silicon (No. 227), ordered substitutional alloy with Ti occupying 1/16 of the Si sites, modeled as electrically neutral Si15Ti in a F-43m cell
functional: DFT (r2SCAN)
mean lattice constant a (of the host's cell): 5.493 Å
volume change per Ti atom (from the pure host): 9.5 Å³

gallium(III) arsenide (No. 216), ordered substitutional alloy with Si occupying 1/8 of the Ga sites, modeled as electrically neutral Ga7SiAs8 in a F-43m cell
functional: DFT (r2SCAN)
mean lattice constant a (of the host's cell): 5.679 Å
volume change per Si atom (from the pure host): 1.7 Å³

aluminum nitride (No. 186), ordered substitutional alloy with In occupying 1/8 of the Al sites, B4 parent lattice, cell formula Al7InN8, cell symmetry P3m1, total charge 0
functional: RPBE
mean lattice constant a (of the host's cell): 3.201 Å
mean lattice constant c (of the host's cell): 5.151 Å